First-principles data

Calculations on Cd₃Mg₃Se₅Te (P3m1) with PET-MAD-S 1.6 (machine-learned potential) yield a volume of 28.7 Å³ per atom.
With RS-DDH, we obtain for Ba₄Si₂SeS₇ (P1) a computed smallest direct gap of 4.411 eV.